Computed values

Formula, Space group, Case, Functional, Remark, Result
"slab model of the antipolar orthorhombic Pbca HfO₂ (100) surface (free-standing, 6 cation layers)", -, "nitrogen incorporated at both surfaces, 1 × (2 N replacing 3 O) per side in each 26 Å² surface cell, axes of the 10.0 × 5.2 × 5.0 Å cell", PBEsol on r2SCAN+rVV10 geometries, not checked against measurements; the bare film is only metastable, "energy change from the bare film (per 3 O replaced by 2 N, taking up NH3 and giving off H2O, negative if favorable) 4.619 eV"
"Si(100)-(2×1), with one H on each dimer atom", -, "surface Si atom (bonded to 3 Si, and to Mn of the adsorbate; 0.1 Å above the adsorbate-free surface's top heavy atom) beside the adsorbed product of the step Si-H* + MnCp2 → Si-Mn(C5H5)* + CpH, coverage 0.85 per nm²", r2SCAN+rVV10, the product may have lower forms, shortest bond length Si-Si 2.36 Å; longest bond length Si-Si 2.42 Å; bond length Si-Mn (to the adsorbate) 2.44 Å
hexagonal BN, -, "vacancy on the B sublattice (VB), spin state with total moment 1 μB for defect charge 0 and 2 μB for defect charge -1", r2SCAN + one-dimensional multiphonon theory with HSE06 coupling, "may be a broken-symmetry spin state; other routes probably dominate; such values missed their lab check badly, and real capture can be far faster", direct multiphonon capture cross-section at 300 K (hole capture at charge -1) 5.1e-19 cm²
amorphous indium-zinc oxide (5:1 In:Zn), -, "In atom (neighbours O at 2.02, 2.19, 2.28, 2.30 and 2.64 Å; H at 1.83 Å; nearest metal In at 3.17 Å; 1.83 Å from the defect) at interstitial H (charge -1; as H on metal; nearest metals In at 1.8 Å, In at 2.3 Å, In at 2.4 Å, In at 3.6 Å and In at 3.7 Å)", DFT (r2SCAN), "not checked against measurements; a learned potential made the glass; usually not the lowest form at this charge; includes a lasting rearrangement of the glass; without the cell's charged background, about 0.2 eV higher per unit of positive charge; with the core hole its sign may differ", initial-state In 1s binding-energy shift (relative to its element's mean in the defect-free film) 0.49 eV; initial-state In 1s binding-energy shift (relative to the same atom without the defect) 0.46 eV
amorphous In-Zn oxide (In:Zn = 1:5), -, "O atom (bonded to 4 Zn; 3.98 Å from the defect) at interstitial H (charge -1; as H on metal; nearest metals Zn at 1.7 Å, Zn at 1.8 Å, Zn at 2.2 Å, Zn at 2.7 Å and Zn at 2.7 Å)", HSE06 on r2SCAN geometries, such values missed their lab check; a learned potential made the glass; usually not the lowest form at this charge, quadrupole coupling C_Q of ¹⁷O -2.08 MHz
"adsorbed AlH(CH₃)₂ on Al₃Sc(111) (mixed Al/Sc termination, CH₃ precoverage 8.6 nm⁻²)", -, cell cross-section 1.16 nm^2, r2SCAN+rVV10//rev-vdW-DF2, the same calculation in rev-vdW-DF2 missed its lab check on clean surfaces; an adsorbed state may be short-lived; it binds differently on the clean surface, change in adsorption energy from the clean surface (positive if weaker) 1.21 eV
Ir, Fm-3m, "cleavage through a sheet of Ca on Ir sites in the (111) plane, 3.91 Ca per nm² or 1 per 4 primitive cells of the plane, neutral cell, cut between atomic planes 2.22 Å apart, with Ca on the relaxed surface after cleaving", DFT (r2SCAN), -, work function (of the face with Ca) 3.0 eV
vapor-phase conversion of MoOCl₃ and SiH₂Cl₂ into MoH(O)Cl₂ and SiHCl₃ by exchange of ligands, -, -, CCSD(T)//ωB97X-D3(BJ), "not checked against measurements; its basis overbinds saddles with such heavy atoms, so the barrier is probably too low", "activation enthalpy at 298 K (from separated reactants, doublet path) 45.2 kJ/mol"
"amorphous Si₄₀O₇₀ (SiOₓ, x = 1.75)", -, "reaction Si-Si + HCl → Si-Cl + H-Si of one molecule with one Si-Si bond, at a 2.38 Å bond chosen as representative, where the Si under attack is bound to 3 O and 1 Si and the departing Si to 3 O and 1 Si, the latter's back bonds at 107°, 108° and 118° to the bond", PBE0-D3(BJ) on r2SCAN+rVV10 geometries, not checked against measurements; the glass is a bond-switching model, energy of the molecule beside the bond before it reacts (relative to the free gas and the empty glass) -0.06 eV
gaseous ZnMe(OSiH3), -, name: methyl(siloxo)zinc, binary-encounter-Bethe (BEB) theory on G0W0 levels//ωB97X-D3(BJ), not checked against measurements, total electron-impact ionization cross section at 12 eV 0.285 Å²; total electron-impact ionization cross section at 15 eV 1.49 Å²; total electron-impact ionization cross section at 20 eV 4.01 Å²; total electron-impact ionization cross section at 30 eV 7.62 Å²; total electron-impact ionization cross section at 50 eV 10.7 Å²; total electron-impact ionization cross section at 70 eV 11.5 Å²
MgAl2O4 spinel, Fd-3m, interstitial Ta, r2SCAN with HSE06 band edges, a lower state may be missing; an unsure finite-size correction, zero phonon line (hole capture at charge +3) 3.65 eV; relaxation energy (hole capture at charge +3) 1.34 eV; mean phonon energy (hole capture at charge +3) 91 meV; lower bound on the Huang Rhys factor (hole capture at charge +3) 14.8; classical barrier to nonradiative capture (hole capture at charge +3) 0.99 eV; emission width at 300 K (hole capture at charge +3) 0.85 eV
(100) slab of the tetragonal P42/nmc polymorph of Hf₀.₅Zr₀.₅O₂ between short-circuited Ni(001) capacitor plates, -, "8 cation planes thick, ordered alloy, clamped to the polar phase's lattice, pseudocubic indices, fourfold axis in the plane along the polar phase's long axis, fcc Ni strained to fit the film, abrupt single-domain model, at the wider of its two interfaces", r2SCAN+rVV10, not checked against measurements, distance from the film's outermost cations to the electrode's first plane 2.59 Å; buckling of the electrode's first plane 0.25 Å; Bader charge of the nearer half of the electrode 0.97 e/nm²; mean magnetic moment in the electrode's first plane 0.74 μB; mean Bader charge of the film's outermost O -1.25 e; greatest height of the film's O beyond its outermost cations 1.08 Å
ScF3(100) at its fivefold site, -, "reaction Sc(CH3CN)2* + 3 F* → Sc vacancy + ScF3(CH3CN)2(g) at a top Sc atom (originally bonded to 5 F), 1.62 nm² cell", RPBE//r2SCAN+rVV10, not checked against measurements; a state may be metastable; includes a rearrangement of the surface; the vacancy's form may be peculiar to r2SCAN+rVV10, desorption energy of the etch product 3.69 eV
amorphous phase of In-Ga-Zn-O with 3:2:1 cation stoichiometry, -, "O atom (bonded to 3 In and 1 Ga; 2.69 Å from the defect) at an O vacancy (charge 0; the missing O was bonded to 1 In, 2 Ga and 1 Zn; nearest metals In at 1.6 Å, Ga at 1.6 Å, Ga at 2.7 Å, Zn at 3.1 Å and Ga at 3.2 Å)", LAK on r2SCAN geometries, such values missed their lab check; a learned potential made the glass; the structure isn't a minimum in HSE06, quadrupole coupling C_Q of ¹⁷O 1.54 MHz
single-layer α-In₂Se₃, -, "at +2% biaxial strain, in a form with sixfold metals and the middle anion off-centre, on the polar form's lattice", DFT (LDA), not checked against measurements, energy relative to the polar form 33.31 meV per 5-atom cell
alpha-Al2O3, R-3c, "interstitial Ir, charge 0, spin 1/2, about C1 symmetry, nucleus: O with 3 Al at 1.84 to 1.88 Å and 1 Ir at 2.01 Å, 2.01 Å from the atom with the most spin", r2SCAN on HSE06 geometries, this charge is never the stable one, quadrupole coupling eQVzz/h of ¹⁷O -4.03 MHz; net spin on the atom (in its Voronoi cell) 0.062 electrons
β-Si₃N₄(0001) covered with NH₂ (6.0 nm⁻²) and NH (6.0 nm⁻²), -, "band of the Hf-N stretch of NH2 bonded to Hf (mixed with the rock of CH3 bonded to N; 2 modes per cell) at the reacting site before the step N-Hf(NH2)(NMe2)2* + NH3 → N-Hf(NH2)2(NMe2)* + HNMe2 (earlier: Hf(NMe2)4 binds at N-H and loses NMe2 as HNMe2, then NH3 replaces the grafted group's NMe2 with NH2, releasing HNMe2), supercell cross-section 1.5 nm²", DFT (PBEsol), "such values missed their lab check in r2SCAN+rVV10; less sure, as it couples to atoms that were held", harmonic wavenumber (intensity-weighted mean) 511 cm-1
rock salt GaN with Be on 4.17% of the cation sites and Ti on 4.17% of the cation sites, -, "stress-free, one quasi-random Ga44Be2Ti2N48 cell", DFT (LDA), not checked against measurements, lattice constant a 4.182 Å
Y/Co(0001) (single adatom), -, -, r2SCAN+rVV10, this method missed its lab check on barriers, hopping diffusion barrier in the easiest direction 0.019 eV
Σ81 (778)[1-10] symmetric tilt grain boundary in bcc Ta, -, -, r2SCAN + Landauer transport, this method missed its lab check; a lower structure may exist; may depend on the cell's size; may not be converged, specific resistance 1.14 fΩ m²; mean electron reflection probability 66.1 %; Landauer conductance per area 0.5811 ×10¹⁵ S/m²
"dangling bond on an N atom bonded to three Ga, near the HfO₂–GaN(0001) interface", -, "1.1 Å into the GaN from interface 2, the N face, (000-1), of GaN against HfO2, total charge 0, reaction: N-H + H′2 → N-H′ + HH′", RPBE, one path at one site in one model; the path dips below its start; not checked against measurements, reaction energy (final less initial state) -1.00 eV
hexagonal La2O3, P-3m1, "Sn on La's site, net spin 0 μB at charge +1 and 1 μB at charge 0, in a metastable form at charge 0", hybrid DFT (HSE06), one charge is never the lowest (negative U), mass-weighted displacement ΔQ between the charge states (+1/0) 7.68 amu^½ Å; largest displacement of an atom between the charge states (+1/0) 0.72 Å
Mo(PF₂)(PF₃)₃* → Mo(PF₂)(PF₃)₂* + PF₃* on Mo(110), -, -, r2SCAN+rVV10//rev-vdW-DF2, "the same calculation in rev-vdW-DF2 missed its lab check; no saddle, as the path falls straight to the products", energy of the proposed path's top above the adsorbed reactant 0.28 eV
the reaction Rh(CH2CHCHCH2)(Cp)* → Rh(CH2CHCHCH)(Cp)* + H* on Rh(111) precovered with 10.2 O per nm², -, 1.57 nm² cell, RPBE//rev-vdW-DF2, "an adsorbate's ring lies on the surface, and has nearly left its metal; the reactant is unbound in this method, so this means little", activation barrier from the adsorbed reactant 0.23 eV